| Formula | Space group | Case | Functional | Remark | Isotropic ¹⁴N hyperfine coupling a [MHz] | Axial ¹⁴N hyperfine coupling b (A∥ = a + 2b) [MHz] |
|---|---|---|---|---|---|---|
| β-Si3N4 | P63/m, hexagonal | Fe at an interstitial site, charge -2, spin 1, about Cs symmetry, nucleus: N with 3 Si at 1.70 to 1.89 Å and 1 Fe at 2.37 Å, 2.37 Å from the atom with the most spin, mean of 2 alike | r2SCAN on HSE06 geometries | in a test radical the isotropic part was over 25% off the all-electron value | 3.57 | 1.49 |